{"compound": "bare GaP(001)(2×4) mixed-dimer surface", "system": "neutral As atom on P's site, periodic surface cell, 2.36 nm²", "method": "RPBE//r2SCAN+rVV10", "remark": "r2SCAN+rVV10 missed its lab check", "E_seg (layer 7 → layer 1), negative if favorable [eV]": -0.38, "segregation energy from the seventh atomic layer to the third atomic layer (negative if favourable) [eV]": -0.15, "segregation energy from the seventh atomic layer to the fifth atomic layer, negative if favourable [eV]": -0.05}